{"formula": "Ru", "sg": "P6₃/mmc, hexagonal", "case": "B atom adsorption on the (0001) surface, unreconstructed, with the A step (close-packed, with a square microfacet), on the vicinal (01-19) surface with terraces 10.5 Å wide on average, between A and B steps in turn, one B per 8.1 Å of step, with B in the terrace's middle, in an hcp hollow, bonded to 3 Ru of the terrace", "xc": "PBEsol", "remark": "converged only to about 0.04 eV", "WF shift vs. the pristine surface [eV]": 0.06}